Simulation summary

GGA-PBEsol run on BaPbTiSnO6 (P4/nmm) (remark: doubtful) finished: electron effective mass m* = 0.45 m_0